Simulation summary

RPBE predicts that a sheet of TiHfPTe2 has a work function φ of 4.8 eV.
PBE predicts that an ultrathin sheet of Ga1 Na1 S1 Se1 (remark: doubtful) has a work function φ of 5.9 eV.
PBE predicts that an ultrathin sheet of S2 Se1 Te1 Zr2 (remark: doubtful) has a work function φ of 5.1 eV.
PBEsol gives an ultrathin sheet of S8 Sn3 V1 (+1.5% biaxial strain in its plane) (remark: doubtful: the cells may be in different spin or electronic states, so their differences needn't come from the stated change) a work function φ of 6.3 eV.